According to r2SCAN+rVV10, the band of the Si-O stretch of OH bonded to Si (mixed with the motion of the slab's own bonds; the lower in wavenumber of 2 such; one mode per cell) at the reacting site before the step O-H* + O-HfI3* → (O)2HfI2* + HI (earlier: HfI4 binds at O-H and loses I as HI) on a-SiO2 terminated by OH at an areal density of 4.1 nm⁻² (cell area 1.5 nm²) (remark: such values missed their lab check in r2SCAN+rVV10; one small patch, and a learned potential made the glass) has a harmonic vibrational wavenumber ν̃ of 980 cm⁻¹ and a harmonic band position after H → D exchange of 957 cm⁻¹.